Computed values

Task: estimate the ωB97M-V//r²SCAN+rVV10 result for the reaction HfI4* → Hf vacancy + HfI4(g) at a top Hf atom (originally bonded to 4 O and 3 Cl) on chlorinated m-HfO2(-111) with 9.2 Cl/nm² (simulation cell with a 1.31 nm² cross-section parallel to the surface) (remark: not checked against measurements; includes the strain of a crowded layer; may include a rearrangement of the surface).
Answer: E_des of the etch product 1.73 eV

Task: estimate the LAK on r²SCAN geometries result for an O atom (bonded to 1 In, 2 Ga and 1 Zn; 3.93 Å from the defect) at interstitial H (charge +1; as a hydroxyl; nearest metals Zn at 2.6 Å, In at 2.7 Å, In at 2.8 Å, Ga at 3.2 Å and Ga at 3.2 Å) in amorphous InGaZnO4 of low density (5.53 g/cm³) (remark: such values missed their lab check; a learned potential made the glass; includes a lasting rearrangement of the glass).
Answer: ¹⁷O quadrupole coupling constant (C_Q) 2.26 MHz

Task: estimate the HSE06 result for BaMgGe [P4/nmm] (r2SCAN structure) (remark: its Fermi surface is small, so slight doping could change this greatly).
Answer: specific Sharvin conductance, (001) plane 0.0266 ×10¹⁵ S/m², specific Sharvin conductance, (100) plane 0.0471 ×10¹⁵ S/m², specific Sharvin conductance, (110) plane 0.0449 ×10¹⁵ S/m², specific Sharvin conductance, (101) plane 0.0423 ×10¹⁵ S/m² and specific Sharvin conductance, (111) plane 0.0432 ×10¹⁵ S/m²

Task: estimate the ωB97M-V without VV10//ωB97X-D3(BJ) result for gaseous GaCl(OMe) (name: chloro(methoxo)gallium) (remark: not checked against measurements).
Answer: orientationally averaged static electronic polarizability 9.81 Å^3

Task: estimate the PBEsol result for a foreign Al atom on the (0001) crystal face of Ru [P63/mmc] (B ledge (close-packed, triangular-microfacet riser) in an alternating A/B step train on the (01-19) vicinal plane, not reconstructed, 10.5 Å mean terrace width, one Al for each 8.1 Å of ledge, fcc-hollow aluminum adatom on the terrace).
Answer: Δz above the unrelaxed top layer of the terrace 1.86 Å and nearest Al–Ru separation 2.49 Å

Task: estimate the transition-state theory on HSE06-D3(BJ)//r²SCAN+rVV10 result for the reaction Si2H6(g) + H* → SiH3* + SiH4(g) (exchange with a surface group; the molecule's Si atom gives one of its own H atoms to the leaving group, and takes the surface's) at a surface Si atom at a step's edge on H-terminated Si(001)-(2×1) with nonrebonded SB steps (cell cross-section 4.73 nm² parallel to the surface) (remark: not checked against measurements).
Answer: log10 of the gas-surface reaction rate in s⁻¹ per free site at a reactant gas pressure of 1 Torr and 400 °C -7.3, log10 of the gas-surface reaction rate in s⁻¹ per free site at a reactant gas pressure of 1 Torr and 600 °C -5.0, log10 of the gas-surface reaction rate in s⁻¹ per free site at a reactant gas pressure of 1 Torr and 800 °C -3.6, log10 of the gas-surface reaction rate in s⁻¹ per free site at a reactant gas pressure of 1 Torr and 1000 °C -2.5, log10[k(400 °C)/s⁻¹], starting from the adsorbed state -0.3 and log10[k(600 °C)/s⁻¹], starting from the adsorbed state 2.5

Q: What does ωB97M-V//ωB97X-D3(BJ) give for the gas-phase dissociative electron attachment e⁻ + SiMeI3 → SiMeI2⁻ + I (remark: not checked against measurements)?
A: The thermochemical threshold Eth(0 K) is 0.33 eV.

Q: What does HSE06 (partly with r²SCAN force constants) + T-matrix and Boltzmann transport give for interstitial O in wurtzite AlN [P63mc] (charge +1, 1 unpaired electron, no free-carrier scattering, 1e20 defects/cm³, averaged over directions) (remark: the same calculation in r2SCAN missed its lab check on dopants that give free carriers; the defect's scattering is probably a little low; leaves out scattering by the defect's spin or reorientation)?
A: The 200 K lattice thermal conductivity is 299 W m⁻¹ K⁻¹, the 400 K lattice thermal conductivity is 138 W m⁻¹ K⁻¹ and the 600 K lattice thermal conductivity is 93.1 W m⁻¹ K⁻¹.

Q: What does HSE06-D3(BJ)//r²SCAN+rVV10 give for the reaction Co(CH3CN)* + CH3CN(g) → Co(CH3CN)2* at a top Co atom (originally bonded to 5 Cl) on CoCl2 surface with (10-14) orientation (simulation cell with a 1.49 nm² cross-section parallel to the surface) (remark: not checked against measurements)?
A: The energy change on ligand uptake is -0.54 eV.

Task: estimate the ωB97X-D3(BJ) result for gaseous SH⁻ (singlet, anion of: sulfanyl radical).
Answer: Hirshfeld charge on S -0.95 e and Hirshfeld charge on H -0.05 e

Task: estimate the PW6B95-D3(BJ)//ωB97X-D3(BJ) result for the gas-phase ligand exchange Nb((CH3)3CN)(N(CH3)2)3 + SiH2Cl2 → Nb((CH3)3CN)(N(CH3)2)2Cl + SiH2ClN(CH3)2 (remark: not checked against measurements).
Answer: reaction enthalpy ΔHr (298 K) -78.2 kJ mol⁻¹

Q: What does LAK give for YZnSn2 [P4/nmm] (crystal structure from r2SCAN)?
A: The Fermi velocity averaged over the Fermi surface is 8.55 ×10⁵ m/s.

Task: estimate the rev-vdW-DF2 result for H adatom overlayer on W(110) (1.14 nm² of surface per periodic cell).
Answer: electron work function at a surface coverage of 16.7 nm⁻² 4.93 eV, average QTAIM (Bader) charge per adsorbate at 16.7 nm⁻² -0.40 e, electron work function at a surface coverage of 22.0 nm⁻² 4.89 eV, average QTAIM (Bader) charge per adsorbate at 22.0 nm⁻² -0.35 e, electron work function at a surface coverage of 23.7 nm⁻² 4.75 eV and average QTAIM (Bader) charge per adsorbate at 23.7 nm⁻² -0.32 e

Q: What does harmonic transition-state theory on rev-vdW-DF2 give for the reaction Zn(Me-amd)* → Zn* + Me-amd* on Ir(111) (Me-amd: N,N'-dimethylacetamidinate) (remark: this method missed its lab check on barriers; no saddle was found on the path)?
A: The log10 of the rate constant of the forward reaction in s⁻¹ at 200 °C is 13.0, the log10 of the rate constant of the forward reaction in s⁻¹ at 300 °C is 13.1, the log10 of the rate constant of the forward reaction in s⁻¹ at 400 °C is 13.1 and the lg(k_rev/s⁻¹) at 300 °C, site-normalised, unit coverages is 9.7.

Q: What does RPBE give for C segregated at the fcc Rh Σ5 (310)[001] symmetric tilt GB (solute concentration per unit boundary area: 1.09 nm⁻²) (remark: the same calculation in r2SCAN missed its lab check)?
A: The most negative segregation energy among the sites, from the most stable site in bulk Rh (negative = attractive) is -0.71 eV.

Task: estimate the r²SCAN+rVV10 result for a stack of MoSe2, WSe2 and WSe2 (bottom to top) in AbA BcB AbA stacking (stacking written from the bottom layer up, anion sites capitalized, lattice mismatch fully accommodated by strain) (remark: not checked against measurements).
Answer: valence band edge Ev at the zone centre relative to the vacuum above the top surface -5.111 eV, layer 1 character of the valence-band maximum (bottom layer = 1) 14 %, layer 2 character of the valence-band maximum (bottom layer = 1) 63 %, layer 3 character of the valence-band maximum (bottom layer = 1) 23 %, K-point conduction-band minimum (CBM) measured from the upper-surface vacuum level -3.966 eV and CBM weight on layer 1 from the bottom 100 %

Q: What does ωB97M-V/C-PCM//B3LYP-D4 give for the aqueous oxidation of the Si-H bond of Si(OSiH3)(SiH3)(OH)-H (a cluster model of silicon with oxygen) by H2O2 (3 further explicit waters, etchant at 1 mol/L, multistep oxidation) (remark: this method missed its lab check; in ωB97M-V/SMD it lies below a neighboring minimum, so is no barrier from that side)?
A: The ΔG at 25 °C from the separated reactants to the first transition state (Si–O bond formation with hydrogen transfer) is 61.0 kJ mol⁻¹.

Task: estimate the r²SCAN+rVV10//rev-vdW-DF2 result for (CH3)3CNH2_ads on copper (111) (remark: the same calculation in rev-vdW-DF2 missed its lab check).
Answer: energy of adsorption (negative = exothermic) -1.12 eV and energy of formation from CH4(g), NH3(g) and H2(g) 1.81 eV

Q: What does r²SCAN+rVV10 give for the reaction NH3 → NH2* + H* (dissociative adsorption) on clean (0001) surface of the α polymorph of Al2O3 (cell cross-section 1.37 nm² parallel to the surface)?
A: The d(H–O) at the TS (bond formed) is 1.07 Å, the d(N–Al) at the TS (bond formed) is 1.87 Å, the TS bond length of the H–N bond that is cleaved is 1.68 Å and the lower limit of the transition-state imaginary frequency is 151 1/cm.

Q: What does ωB97M-V//ωB97X-D3(BJ) give for the gas-phase dissociation TaCl5(NHMe2)⁻ → TaCl4(NHMe2) + Cl⁻ (remark: not checked against measurements)?
A: The ΔE_diss(0 K) is 2.41 eV.

Task: estimate the ωB97M-V//ωB97X-D3(BJ) result for gaseous EtPO3H2 (name: ethylphosphonic acid).
Answer: vertical ionization potential 10.79 eV

Q: What does scalar-relativistic r²SCAN give for the Cu + Zr system (two neutral atoms in free space) (pair potential normalized to the Coulomb repulsion of the bare nuclei, lowest electronic state obtained) (remark: not checked against measurements; r2SCAN's free Zr atom has a configuration that isn't the lowest in CCSD(T))?
A: The interatomic screening function at 1.5 Å separation is 0.000897, the interatomic screening function at 1.6 Å separation is 0.000553, the interatomic screening function at 1.8 Å separation is 0.000134, the interatomic screening function at 2 Å separation is -0.000106 and the interatomic screening function at 2.2 Å separation is -0.000238.

Task: estimate the r2SCAN result for a defect pair of a P dopant on a Si site and a C vacancy in 4H-SiC [P63mc] (most stable geometry for each charge state) (remark: not checked against measurements).
Answer: lowest principal value of the elastic dipole tensor for q = -1, EF = E_VBM (positive = expansive) -22.1 eV, P2 (principal elastic dipole components ordered P1 ≤ P2 ≤ P3, positive = expansive), q = -1, EF = E_VBM 3.5 eV and highest principal component of the elastic dipole tensor, P_max (charge state -1, Fermi level at the valence band maximum, positive for expansion of the host) 9.9 eV

Q: What does ωB97M-V//ωB97X-D3(BJ) give for gaseous AsPhCl (name: chloro(phenyl)arsenic) (remark: not checked against measurements)?
A: The EA_ad is 1.63 eV.